First-principles data

theta-Al2O3 (C2/m), F on O's site next to F on O's site, charge +1, spin 1/2, on the O site with 3 Al at a mean 1.83 Å and the O site with 3 Al at a mean 1.79 Å, about C1 symmetry, nucleus: Al with 2 O at 1.76 to 1.77 Å and 2 F at 1.85 to 1.90 Å, with the most spin by PBEsol on HSE06 geometries (remark: this charge is never the stable one) → ²⁷Al CQ 17.0 MHz, spin-up minus spin-down electron count in the atom's Voronoi cell 0.304 electrons
wurtzite aluminum nitride, (H_i + Zr_Al) complex, charge +1, spin 1/2, about Cs symmetry, nucleus: Al with 4 N at 1.88 to 1.90 Å, 4.06 Å from the atom with the most spin by DD-PBE0 on HSE06 geometries (remark: this charge is never the stable one) → ²⁷Al CQ 3.04 MHz, spin-up minus spin-down electron count in the atom's Voronoi cell 0.009 electrons